DFT results

β-silicon nitride (P63/m) (+0.5% biaxial strain in the (10-10) plane) was studied in PBE0@PBE, where its computed E_g equals 6.4 eV. In experiments on unstrained Si3N4 (amorphous), the band gap is 5.0 eV (stoichiometric).